{"formula": "W₂N", "sg": "I4₁/amd, #141", "case": "self-supporting film (orientation (100), thickness 0.64 nm), 3-atomic-layer-thick film", "xc": "PBEsol on rescaled r2SCAN geometries", "remark": "this method missed its lab check on elements' work functions", "work function [eV]": 4.17}
{"formula": "single oxygen vacancy near the interface between (100)-oriented orthorhombic HfO₂ and the amorphous Al₂O₃ beneath it", "case": "2.8 Å from interface 2 on the orthorhombic HfO₂ side, site coordinated by 4 Hf", "xc": "HISS", "remark": "one site in one model; the same calculation in HSE06 missed its lab check", "transition level above valence band of orthorhombic HfO2 (0/-1) [eV]": 6.10, "transition level above valence band of orthorhombic HfO2 (-1/-2) [eV]": 6.38}